compound & symmetry & case & theory & remark & result \\
\hline
Mg$_2$NiO$_2$S$_2$ & #65 & - & DFT-LDA & - & atomic volume 12.6 Å³ per atom \\
monoclinic NiO$_4$W & - & Se replacing O (Se$_{\mathrm{O}}$) (next to 1 Ni and 2 W), 1 in 16 & r2SCAN meta-GGA & not the ground state & net spin magnetic moment per cell 8 μB; largest local spin magnetic moment μ$_{spin}$ 1.690 μB \\
Au$_6$Ca$_2$Sb & - & slab cut parallel to the (10$\bar{1}$0) plane, about 11 Å thick (on the ordered crystal's own axes), with Pt for the outermost Au & r2SCAN meta-GGA & - & work function φ 4.05 eV \\
CsCl-type RuSi & - & Rh replacing Si (Rh$_{\mathrm{Si}}$), 1 in 16 & HSE06 hybrid DFT & - & energy of substitution 2.20 eV \\
Hf$_2$Se$_8$TiZr & #156 & neutral vacancy on the Se sublattice (V$_{\mathrm{Se}}$) (site 1 of 8), 36-atom cell, from the pure elements & rVV10 & - & E$_f$ 3.44 eV \\
NOTi$_{10}$ & #2 & - & GGA-PBEsol & - & formation energy per atom -0.86 eV atom⁻¹ \\
1T-PtS$_2$ & - & - & r²SCAN+D3(BJ)-ATM+SOC & - & m$_h$* (harmonic average over directions) 0.619 m0 \\
In$_2$MgSc$_3$ & #123 & (110) face, 5.0 Å film & DFT-LDA & doubtful: it includes the strain energy of another functional's geometry & γ$_{surf}$ 1.22 J m⁻² \\
Cu7P & Fm-3m & neutral P-on-Cu antisite (next to 10 Cu and 2 P), 32-atom cell & HSEsol & - & density of states within about 0.4 eV of the Fermi energy 0.239 states/eV per atom \\
AuLi$_2$Sn$_2$ & #141 & (001) face, 4.9 Å film & HSE06 hybrid DFT & doubtful & density of states within about 0.2 eV of the Fermi energy 0.528 states/eV per atom \\
fluorite-type In$_2$Pt & - & - & MS2 & - & density of states within about 0.4 eV of the Fermi energy 0.380 states/eV per atom \\
BiSbSe$_2$Te & #160 & freestanding sheet, 1 layer & HSE06@PBE & - & electron affinity 4.51 eV \\